DFT results

Q: What does r2SCAN ΔSCF on r2SCAN+rVV10 geometries give for a Ti atom (in I3Ti; bonded to 3 I, and to Cl of the surface) of reacted TiI4 (split into ClI3Ti (with Cl from the slab, with no bond to the surface) and I (on Si)) on dimerized Si(100) (2×1) with a monolayer of Cl, one on each dimer atom (adsorption density 0.85 nm⁻²) (remark: not checked against measurements; other products may be lower; less sure for a transition metal in a compound)?
A: The initial-state part of the Ti 2p3/2 shift (relative to Ti bonded to 4 I in gaseous titanium tetraiodide) is 0.29 eV.